Computed values

At the HSE06@PBE level, InBN2 [R3m] (at 2.5 GPa) shows a calculated Eg^dir of 1.933 eV. At the HSE06@PBE level, Cd1 S2 Zn1 [P3m1] shows a calculated Eg^dir of 2.421 eV. At the HSE06@PBE level, Mo1 O9 Te2 [Cmmm] shows a calculated Eg^dir of 2.578 eV. At the PBE0@PBE level, C2 Li1 Na1 [C2/c] ((001)-plane biaxial strain: +0.75%) shows a calculated Eg^dir of 5.546 eV. According to GW (G0W0@PBE), elemental sulfur [P3221] has a calculated Eg^dir of 3.458 eV. According to GW (G0W0@LDA), S1 Se1 Zn2 [P3m1] ((0001)-plane biaxial strain: -4.5%) has a calculated Eg^dir of 1.987 eV. According to DFT (LDA), MgCd3Te4 [P3m1] (+2% uniaxial strain along [11-20]) has a calculated Eg^dir of 0.896 eV. Measurements on unstrained ZnSe (F-43m) find a band gap of 2.6 eV (0 K). At the GW (G0W0@PBE) level, 4H-zinc monoselenide [P63mc] ((0001)-plane biaxial strain: +3.6%) shows a calculated Eg^dir of 1.898 eV.